First-principles data

We ran LAK on r²SCAN geometries on a Zn atom (bonded to 4 O at 1.92 to 2.02 Å) in amorphous Ga-Zn oxide (Ga:Zn = 1:2) (defect-free, quenched sample 7) (remark: such values missed their lab check; a learned potential made the glass) and found that its ⁶⁷Zn quadrupolar coupling constant C_Q is 23.0 MHz. We ran r²SCAN on a Zn atom (bonded to 4 O; 2.39 Å from the defect) at interstitial H (charge -1; as a hydroxyl; nearest metals Zn at 2.4 Å, In at 2.8 Å, In at 2.9 Å, In at 3.0 Å and In at 3.1 Å) in amorphous In-Zn mixed oxide with a molar In-to-Zn ratio of 2:1 (remark: such values missed their lab check; a learned potential made the glass; metals trap two of the electrons, and in HSE06 such forms are almost never as stable as charge +1) and found that its ⁶⁷Zn quadrupolar coupling constant C_Q is -26.4 MHz and its quadrupole asymmetry parameter η is 0.68. We ran LAK on r²SCAN geometries on a Zn atom (bonded to 4 O; 2.95 Å from the defect) at an O vacancy with one H 3.7 Å away (charge -1; as H on metal; the missing O was bonded to 4 Zn; the metals nearest to the vacant site are Zn at 1.3 Å, Zn at 1.7 Å, Zn at 1.7 Å, Zn at 2.8 Å and In at 3.3 Å) in amorphous In-Zn mixed oxide with a molar In-to-Zn ratio of 1:3 (remark: such values missed their lab check; a learned potential made the glass; it may ionize in a larger cell; metals trap two of the electrons, and in HSE06 such forms are almost never as stable as charge +1; includes a lasting rearrangement of the glass; the sign means little, as η is near 1) and found that its ⁶⁷Zn quadrupolar coupling constant C_Q is -10.2 MHz. We ran LAK on r²SCAN geometries on a Zn atom (bonded to 4 O; 2.43 Å from the defect) at an O vacancy with one H 3.8 Å away (charge -1; as H on metal; the missing O was bonded to 1 In, 1 Ga and 2 Zn; the metals nearest to the vacant site are Zn at 1.6 Å, In at 1.6 Å, Zn at 2.1 Å, Zn at 2.4 Å and Ga at 2.9 Å) in amorphous In-Ga-Zn-O (In:Ga:Zn = 1:1:4) (remark: such values missed their lab check; a learned potential made the glass; it may ionize in a larger cell; metals trap two of the electrons, and in HSE06 such forms are almost never as stable as charge +1) and found that its ⁶⁷Zn quadrupolar coupling constant C_Q is 32.2 MHz. We ran LAK on r²SCAN geometries on a Zn atom (neighbours O at 1.90, 1.92 and 2.12 Å; H at 1.73 Å; nearest metal In at 2.77 Å; 1.73 Å from the defect) at an O vacancy holding one H (charge -1; as H on metal; the missing O was bonded to 1 In and 3 Zn; nearest metals Zn at 1.7 Å, Zn at 1.9 Å, In at 2.1 Å, Zn at 2.6 Å and Zn at 2.9 Å) in amorphous In-Zn oxide (In:Zn = 1:5) (remark: such values missed their lab check; a learned potential made the glass; it may ionize in a larger cell; metals trap two of the electrons, and in HSE06 such forms are almost never as stable as charge +1) and found that its ⁶⁷Zn quadrupolar coupling constant C_Q is -26.7 MHz and its quadrupole asymmetry parameter η is 0.64. We ran HSE06 on r²SCAN geometries on a Zn atom (bonded to 4 O; 3.90 Å from the defect) at an O vacancy with one H 4.2 Å away (charge -1; as H on metal; the missing O was bonded to 2 In and 2 Zn; the metals nearest to the vacant site are In at 1.6 Å, Zn at 2.0 Å, Zn at 2.5 Å, In at 3.1 Å and Zn at 3.3 Å) in amorphous In-Zn mixed oxide with a molar In-to-Zn ratio of 1:2 (remark: such values missed their lab check; a learned potential made the glass; it may ionize in a larger cell; metals trap two of the electrons, and in HSE06 such forms are almost never as stable as charge +1) and found that its ⁶⁷Zn quadrupolar coupling constant C_Q is 17.2 MHz. When a Zn atom (bonded to 4 O; 3.52 Å from the defect) at an O vacancy (charge +2; the missing O was bonded to 1 Ga and 3 Zn; nearest metals Zn at 1.8 Å, Zn at 2.1 Å, Zn at 2.3 Å, Ga at 2.5 Å and Zn at 3.2 Å) in amorphous Ga-Zn oxide (Ga:Zn = 1:5) is calculated with LAK on r²SCAN geometries (remark: such values missed their lab check; a learned potential made the glass), the ⁶⁷Zn quadrupolar coupling constant C_Q is 22.3 MHz. When a Zn atom (bonded to 4 O; 2.98 Å from the defect) at interstitial H (charge -1; as a hydroxyl; nearest metals Ga at 2.4 Å, Ga at 2.6 Å, Ga at 2.9 Å, Zn at 3.0 Å and Ga at 3.1 Å) in amorphous Ga-Zn oxide (Ga:Zn = 2:1) is calculated with HSE06 on r²SCAN geometries (remark: such values missed their lab check; a learned potential made the glass; metals trap two of the electrons), the ⁶⁷Zn quadrupolar coupling constant C_Q is 20.7 MHz. We ran HSE06 on r²SCAN geometries on a Zn atom (bonded to 3 O; to 4 O without the defect; 1.72 Å from the defect) at an O vacancy with one H 2.9 Å away (charge -1; as H on metal; the missing O was bonded to 1 Ga and 3 Zn; the metals nearest to the vacant site are Zn at 1.7 Å, Ga at 1.7 Å, Zn at 1.7 Å, Zn at 2.6 Å and Zn at 2.9 Å) in amorphous In-Ga-Zn-O (In:Ga:Zn = 1:3:6) (remark: such values missed their lab check; a learned potential made the glass; metals trap two of the electrons, and in HSE06 such forms are almost never as stable as charge +1) and found that its ⁶⁷Zn quadrupolar coupling constant C_Q is 14.5 MHz. When a Zn atom (bonded to 4 O; to 5 O without the defect; 2.57 Å from the defect) at an O vacancy (charge 0; the missing O was bonded to 2 In and 2 Zn; nearest metals Zn at 1.6 Å, In at 1.9 Å, In at 2.4 Å, Zn at 2.6 Å and Ga at 3.3 Å) in amorphous In-Ga-Zn-O (In:Ga:Zn = 1:1:2) is calculated with LAK on r²SCAN geometries (remark: such values missed their lab check; a learned potential made the glass), the ⁶⁷Zn quadrupolar coupling constant C_Q is 18.1 MHz. When a Zn atom (bonded to 4 O at 1.93 to 2.02 Å) in amorphous Ga-Zn mixed oxide with a molar Ga-to-Zn ratio of 1:1 (pristine structure from quench run 7) is calculated with LAK on r²SCAN geometries (remark: such values missed their lab check; a learned potential made the glass), the ⁶⁷Zn quadrupolar coupling constant C_Q is -18.7 MHz. We ran r²SCAN with semicore states on a Zn atom (bonded to 4 O at 1.97 to 2.01 Å) in amorphous In-Ga-Zn-O (In:Ga:Zn = 2:1:3) (pristine structure from quench run 6) (remark: such values missed their lab check; a learned potential made the glass) and found that its ⁶⁷Zn quadrupolar coupling constant C_Q is 45.0 MHz. When a Zn atom (bonded to 4 O; 2.70 Å from the defect) at two interstitial H from a split H2 (charge 0; as one H on metal and a hydroxyl; the metals nearest to either H are Zn at 1.7 Å, Zn at 1.8 Å, In at 2.7 Å, Zn at 2.7 Å and Zn at 2.7 Å) in amorphous In-Ga-Zn oxide (In:Ga:Zn = 5:1:6) is calculated with r²SCAN (remark: such values missed their lab check; a learned potential made the glass), the ⁶⁷Zn quadrupolar coupling constant C_Q is 19.6 MHz and the quadrupole asymmetry parameter η is 0.28. We ran LAK on r²SCAN geometries on a Zn atom (bonded to 6 O; to 5 O without the defect; 3.45 Å from the defect) at interstitial H (charge -1; as a hydroxyl; nearest metals Ga at 2.3 Å, Zn at 2.5 Å, Zn at 3.0 Å, In at 3.2 Å and Zn at 3.4 Å) in amorphous In-Ga-Zn-O (In:Ga:Zn = 1:3:2) (remark: such values missed their lab check; a learned potential made the glass; metals trap two of the electrons, and in HSE06 such forms are almost never as stable as charge +1; the sign means little, as η is near 1) and found that its ⁶⁷Zn quadrupolar coupling constant C_Q is -18.4 MHz. When a Zn atom (bonded to 4 O; 2.08 Å from the defect) at an O vacancy (charge 0; the missing O was bonded to 2 In and 2 Zn; nearest metals In at 1.7 Å, In at 2.0 Å, Zn at 2.1 Å, Zn at 2.5 Å and In at 3.6 Å) in amorphous In-Zn mixed oxide with a molar In-to-Zn ratio of 1:1 is calculated with r²SCAN (remark: such values missed their lab check; a learned potential made the glass), the ⁶⁷Zn quadrupolar coupling constant C_Q is 26.3 MHz and the quadrupole asymmetry parameter η is 0.11. We ran r²SCAN on a Zn atom (bonded to 4 O; 2.75 Å from the defect) at interstitial H (charge -1; as a hydroxyl; nearest metals Ga at 2.4 Å, Ga at 2.5 Å, Zn at 2.8 Å, Ga at 2.9 Å and Ga at 3.0 Å) in amorphous Ga-Zn mixed oxide with a molar Ga-to-Zn ratio of 5:1 (remark: such values missed their lab check; a learned potential made the glass; metals trap two of the electrons; includes a lasting rearrangement of the glass; the sign means little, as η is near 1) and found that its ⁶⁷Zn quadrupolar coupling constant C_Q is -14.3 MHz and its quadrupole asymmetry parameter η is 0.95.